Formula & Case & Theory & Remark & ¹⁷O quadrupolar coupling constant C_Q [MHz] & Quadrupolar asymmetry parameter η_Q \\
\hline
reduced-density amorphous InGaZnO4 (ρ = 5.53 g cm⁻³) & O atom (neighbours Zn at 1.91 Å (which has 3 O), Ga at 1.93 Å (4 O), Zn at 2.12 Å (4 O), In at 2.26 Å (5 O); 2.48 Å from the defect) at an O vacancy (charge +2; the missing O was bonded to 2 In and 1 Zn; nearest metals In at 2.2 Å, In at 2.4 Å, Zn at 2.6 Å, Zn at 3.7 Å and Zn at 3.7 Å) & LAK on r2SCAN geometries & such values missed their lab check; a learned potential made the glass & 2.60 & 0.80 \\